{"formula": "monoclinic Ga₆Mo₂NbPt₂", "sg": "Cm", "xc": "PET-OMat-S (machine-learned potential)", "lowest zone-center optical phonon frequency (negative if imaginary) [cm⁻¹]": 45.88}
{"formula": "monoclinic Cd₂MgTe₆Zn₃", "sg": "Cm", "xc": "PET-OMat-S (machine-learned potential)", "Voigt–Reuss–Hill shear modulus [GPa]": 16.01, "VRH Young's modulus [GPa]": 41.98, "νH": 0.311, "longitudinal wave speed cL in a polycrystal [km/s]": 3.369, "transverse elastic wave velocity in the polycrystal [km/s]": 1.764, "Debye temperature (elastic) [K]": 184.0}
{"formula": "orthorhombic Au₃Ba₈Cu₃Zn₂", "sg": "Fmm2", "case": "ordered Fmm2 structure with 25% unlike-atom pairs", "xc": "r2SCAN+SOC", "remark": "doubtful: it includes the strain energy of another functional's geometry", "energy per atom referenced to the Fmm2-ordered phase with 100% unlike pairs [meV/atom]": -1.686}
{"formula": "cubic CoV₃", "sg": "Pm3̄n", "case": "[001] axis strained uniaxially by -2%", "xc": "DFT-PBEsol", "V/N [A^3/atom]": 12.0}